Crystal	Symmetry	Functional	Result	measured
platinum silicide	P212121, No. 19	DFT (LDA)	mass density 12.63 g/cm^3; E_compound − E_competing phases -42 meV/atom; DOS at E_F 0.23 per eV per atom	PtSi (MnP type, Pnma): density = 12.394 g/cm³ (X-ray density)
Ca1 Cd2 S1 Se2	Cmc21, No. 36	r2SCAN+rVV10	mass density 4.31 g/cm^3; E_compound − E_competing phases 139 meV/atom; cohesive energy 3.40 eV per atom	-
Ag1 Sb3	R-3m, No. 166	r2SCAN+rVV10	mass density 7.59 g/cm^3; E_compound − E_competing phases 110 meV/atom; cohesive energy 2.78 eV per atom; DOS at E_F 0.48 per eV per atom	-
Ca1 Sr1 Zn3	Cmcm, No. 63	r2SCAN+rVV10	mass density 4.26 g/cm^3; E_compound − E_competing phases 36 meV/atom; cohesive energy 2.06 eV per atom; DOS at E_F 0.70 per eV per atom	-
Cd4 Rb3	Cmcm, No. 63	r2SCAN+rVV10	mass density 4.34 g/cm^3; E_compound − E_competing phases 39 meV/atom; cohesive energy 1.14 eV per atom; DOS at E_F 0.61 per eV per atom	-
Ag1 C2 O2	P21/c, No. 14	r2SCAN+rVV10	mass density 4.61 g/cm^3; E_compound − E_competing phases 432 meV/atom; cohesive energy 5.26 eV per atom	-
Ag1 In5 Se8	P-42m, No. 111	DFT (r2SCAN)	mass density 5.35 g/cm^3; E_compound − E_competing phases 1 meV/atom; cohesive energy 3.15 eV per atom	-
MnCo2Al4	I4/mmm	DFT (r2SCAN)	mass density 5.28 g/cm^3; E_compound − E_competing phases 27 meV/atom; cohesive energy 4.27 eV per atom; DOS at E_F 0.28 per eV per atom	-
Ag1 Ba12 Pt5	C2/m, No. 12	r2SCAN+rVV10	mass density 5.55 g/cm^3; E_compound − E_competing phases 14 meV/atom; cohesive energy 3.94 eV per atom; DOS at E_F 0.55 per eV per atom	-
Na10 Sn12 Sr1	I-43m, No. 217	r2SCAN+rVV10	mass density 4.13 g/cm^3; E_compound − E_competing phases -6 meV/atom; cohesive energy 2.71 eV per atom	-
Ba3ZnTa2O9	P-3m1	DFT (r2SCAN)	mass density 7.91 g/cm^3; E_compound − E_competing phases -46 meV/atom; cohesive energy 6.35 eV per atom	density = 7.944 g/cm³ (perovskite, theoretical density from lattice constants)
Ge1 Se4 Zn2	I-42m, No. 121	DFT (r2SCAN)	mass density 5.02 g/cm^3; E_compound − E_competing phases 10 meV/atom; cohesive energy 3.03 eV per atom	-
Pd2 Sc1	Fddd, No. 70	DFT (r2SCAN)	mass density 8.61 g/cm^3; E_compound − E_competing phases 53 meV/atom; cohesive energy 4.93 eV per atom; DOS at E_F 0.43 per eV per atom	-
Ga4 La1 O12 Pr3	Pm, No. 6	DFT (r2SCAN)	mass density 7.31 g/cm^3; E_compound − E_competing phases 1 meV/atom	-
ZrOS	P213	DFT (r2SCAN)	mass density 4.94 g/cm^3; E_compound − E_competing phases -30 meV/atom; cohesive energy 6.63 eV per atom	density = 4.87 g/cm³ (cubic)
Bi1 O4 Sc1	P2/c, No. 13	DFT (r2SCAN)	mass density 6.97 g/cm^3; E_compound − E_competing phases 23 meV/atom; cohesive energy 5.08 eV per atom	-
lithium vanadium pyrophosphate	P21, No. 4	r2SCAN+rVV10	mass density 3.02 g/cm^3; E_compound − E_competing phases -13 meV/atom; cohesive energy 5.62 eV per atom	-
TaNb2Mo2	Cmcm	DFT (r2SCAN)	mass density 10.97 g/cm^3; E_compound − E_competing phases 9 meV/atom; cohesive energy 6.55 eV per atom; DOS at E_F 0.75 per eV per atom	-
Bi1 Rh1 S1	P213, No. 198	DFT (r2SCAN)	mass density 9.67 g/cm^3; E_compound − E_competing phases -69 meV/atom; cohesive energy 4.05 eV per atom	density = 9.88 g/cm³ (pyrite-type derivative, 298 K, X-ray density)
Co5 Ga4 Mn1	P4/mmm, No. 123	DFT (r2SCAN)	mass density 8.92 g/cm^3; E_compound − E_competing phases 13 meV/atom; cohesive energy 4.02 eV per atom; DOS at E_F 0.35 per eV per atom	-
Ga3 Sn1 Y4	Imm2, No. 44	DFT (r2SCAN)	mass density 5.72 g/cm^3; E_compound − E_competing phases 20 meV/atom; cohesive energy 4.31 eV per atom; DOS at E_F 0.52 per eV per atom	-
zinc cyanamide	I-42d, No. 122	DFT (r2SCAN)	mass density 3.35 g/cm^3; E_compound − E_competing phases -131 meV/atom; cohesive energy 4.81 eV per atom	-
S6 Sb3 Y1	P21/m, No. 11	r2SCAN+rVV10	mass density 4.55 g/cm^3; E_compound − E_competing phases 46 meV/atom; cohesive energy 3.92 eV per atom	-
Li1 Mn1 Ni1 O4	Imma, No. 74	r2SCAN+U	mass density 4.57 g/cm^3; E_compound − E_competing phases 10 meV/atom	-
Ga5 Mg2	I4/mmm, No. 139	DFT (r2SCAN)	mass density 5.10 g/cm^3; E_compound − E_competing phases -12 meV/atom; cohesive energy 2.66 eV per atom; DOS at E_F 0.23 per eV per atom	-
Os1 Sb2 Sc6	P-62m, No. 189	DFT (r2SCAN)	mass density 5.79 g/cm^3; E_compound − E_competing phases -12 meV/atom; cohesive energy 4.91 eV per atom; DOS at E_F 0.83 per eV per atom	-
ZnGa2SnP4	I-42m	DFT (r2SCAN)	mass density 4.34 g/cm^3; E_compound − E_competing phases 7 meV/atom; cohesive energy 3.39 eV per atom	-
Cu2 Se3 Sn1 Te1 Zn1	Cm, No. 8	DFT (r2SCAN)	mass density 5.74 g/cm^3; E_compound − E_competing phases 28 meV/atom; cohesive energy 3.21 eV per atom	-
Gd1 Ir1 Si3	I4mm, No. 107	DFT (r2SCAN)	mass density 8.38 g/cm^3; E_compound − E_competing phases -21 meV/atom; cohesive energy 5.86 eV per atom; DOS at E_F 0.27 per eV per atom	-
ilmenite-type ZnGeO3	R-3	rev-vdW-DF2	mass density 6.12 g/cm^3; E_compound − E_competing phases 16 meV/atom	-
Ca1 O12 P3 Ti1 V1	R3c, No. 161	r2SCAN+U	mass density 3.05 g/cm^3; E_compound − E_competing phases -1 meV/atom	-
Sr3Ag11	Immm	DFT (r2SCAN)	mass density 7.57 g/cm^3; E_compound − E_competing phases 21 meV/atom; cohesive energy 2.83 eV per atom; DOS at E_F 0.30 per eV per atom	-